Calculated properties

trigonal BaSrPt$_2$Ga$_2$ [No. 164] / r²SCAN / DOS within ~0.4 eV of E$_F$: 0.630 states/eV per atom
monoclinic Co$_3$Si$_2$Ge$_2$ [No. 8] / DFT-LDA / DOS within ~0.4 eV of E$_F$: 0.783 states/eV per atom
orthorhombic MgZr$_3$ [No. 59], neutral $\mathrm{Mg_{Zr}}$ center (site 2 of 2), 32 atoms/cell / HSE / DOS within ~0.4 eV of E$_F$: 0.790 states/eV per atom
rhombohedral Pt$_3$NiSe$_8$ [No. 166], $\mathrm{Au_{Pt}}$ center, 1/12 substitution / rVV10 / DOS within ~0.4 eV of E$_F$: 0.363 states/eV per atom
Sc5As4S [Immm] / r²SCAN / DOS within ~0.4 eV of E$_F$: 0.218 states/eV per atom
HfZr5Al6 [Ima2], far pair / GGA-PBEsol / DOS within ~0.4 eV of E$_F$: 0.795 states/eV per atom / pair binding energy (negative = bound): 0.003 eV
PtNiAgAl3 [P3m1], neutral Ag interstitial, 24-atom cell / r²SCAN (remark: doubtful: a label or description may not fit the structure that was computed) / DOS within ~0.4 eV of E$_F$: 0.337 states/eV per atom
tetragonal ScPd$_7$P$_2$ [No. 139], $\mathrm{Pt_{Pd}}$ center (10-fold site), 1/35 substitution / r2SCAN+rVV10 / DOS within ~0.4 eV of E$_F$: 0.350 states/eV per atom
tetragonal SrAg$_3$Ga$_4$ [No. 123] / GGA-PBEsol / DOS within ~0.4 eV of E$_F$: 0.401 states/eV per atom
cubic ScPdNiGa [No. 216] / TASK / DOS within ~0.4 eV of E$_F$: 0.524 states/eV per atom
trigonal Ti$_3$InS$_6$ [No. 164], neutral $\mathrm{V_{Ti}}$ center (site 2 of 2), 30 atoms/cell / r²SCAN / DOS within ~0.4 eV of E$_F$: 0.270 states/eV per atom
La2Ir3Ga [R-3m], neutral Ga-on-Ir antisite, 24-atom cell / BEEF-vdW / DOS within ~0.4 eV of E$_F$: 0.551 states/eV per atom
monoclinic Fe$_2$Pt$_5$Pd$_5$ [No. 12], $\mathrm{Ag_{Pt}}$ center (next to 2 Fe, 7 Pd and 3 Pt), 1/15 substitution / GGA-PBEsol / DOS within ~0.4 eV of E$_F$: 0.958 states/eV per atom / spin polarization near E$_F$: -11.85 % / net magnetic moment of the simulation cell (spin only): 26.43 Bohr magnetons / largest atomic spin magnetic moment: 3.259 Bohr magnetons
tetragonal ScZn$_2$Ga [No. 123] / HSE12s / DOS within ~0.4 eV of E$_F$: 0.447 states/eV per atom / G$_H$: 46.62 GPa / Hill-averaged Young's modulus: 116.8 GPa / elastic tensor component C$_{11}$: 117.4 GPa / elastic tensor component C$_{12}$: 77.02 GPa / elastic tensor component C$_{13}$: 49.63 GPa
orthorhombic CaMo$_2$O$_4$ [No. 63], neutral $\mathrm{O_{i}}$ center, 42 atoms/cell / AM05 / DOS within ~0.4 eV of E$_F$: 0.288 states/eV per atom
tetragonal K$_2$AuBr$_4$ [No. 123] / optPBE-vdW / DOS within ~0.4 eV of E$_F$: 0.307 states/eV per atom
tetragonal Sr$_2$Au$_3$Zn$_4$Sn [No. 115], $\mathrm{Ba_{Sr}}$ center, with 25% barium / DFT-LDA / DOS within ~0.4 eV of E$_F$: 0.467 states/eV per atom
NbWSe4 [Cm] / LAK / DOS within ~0.4 eV of E$_F$: 0.391 states/eV per atom
VIr3 [Pm-3m], W substituting for V, 1 in 8 / r²SCAN / DOS within ~0.4 eV of E$_F$: 0.593 states/eV per atom
Ta3Nb4N7 [I4/mmm], B substituting for N (site 4 of 4), 14.3% B / GGA-PBEsol / DOS within ~0.4 eV of E$_F$: 0.389 states/eV per atom
trigonal HfVS$_4$ [No. 164] / rVV10 / DOS within ~0.4 eV of E$_F$: 0.435 states/eV per atom / spin polarization near E$_F$: 80.70 % / largest atomic spin magnetic moment: 1.121 Bohr magnetons
Hf5Ga [Cmmm] / GGA-PBEsol / DOS within ~0.4 eV of E$_F$: 0.988 states/eV per atom
hexagonal Zr$_2$BiAs [No. 194] / HSE / DOS within ~0.4 eV of E$_F$: 0.253 states/eV per atom
YAlSi [P31m], neutral Si-on-Al antisite, 54-atom cell / DFT-LDA / DOS within ~0.4 eV of E$_F$: 0.421 states/eV per atom
NbMoAg2Al4 [Pmm2], neutral Al vacancy (site 4 of 4), 32-atom cell / r²SCAN / DOS within ~0.4 eV of E$_F$: 0.686 states/eV per atom
tetragonal Nb$_5$W$_4$ [No. 139], $\mathrm{Hf_{Nb}}$ center (8-fold site), 1/15 substitution / AM05 / DOS within ~0.4 eV of E$_F$: 0.852 states/eV per atom
rhombohedral RuPt$_2$Al$_4$ [No. 166], $\mathrm{Co_{Pt}}$ center, 1/8 substitution / GGA-PBEsol / DOS within ~0.4 eV of E$_F$: 0.382 states/eV per atom
Mg5GaSn [P4/mmm], In substituting for Ga, 1 in 8 / HSE (remark: doubtful) / DOS within ~0.4 eV of E$_F$: 0.237 states/eV per atom
tetragonal MgNbPd$_6$ [No. 123] / r2SCAN+SOC / DOS within ~0.4 eV of E$_F$: 0.487 states/eV per atom
orthorhombic Ba$_2$As [No. 62] / r2SCAN+SOC / DOS within ~0.4 eV of E$_F$: 0.661 states/eV per atom
trigonal Ru$_2$Rh [No. 156], $\mathrm{Pd_{Rh}}$ center (site 4 of 4), with 8.33% palladium / GGA-PBEsol / DOS within ~0.4 eV of E$_F$: 0.979 states/eV per atom
tetragonal La$_2$PtCu$_3$Al$_4$ [No. 115], $\mathrm{Cd_{Al}}$ center (site 2 of 3), 1/16 substitution / vdW-DF3-opt1 / DOS within ~0.4 eV of E$_F$: 0.664 states/eV per atom